## ZnLi4N3H3 (Imm2, No. 44)
r2SCAN results
nearest-neighbour bond length d(N–H): 1.02 Å
nearest-neighbour bond length d(Li–N): 1.96 Å
nearest-neighbour bond length d(Zn–N): 2.02 Å

## intermetallic TaAu8 (I4/mmm, No. 139)
r2SCAN results
nearest-neighbour bond length d(Ta–Au): 2.84 Å
dNN(Au–Au): 2.86 Å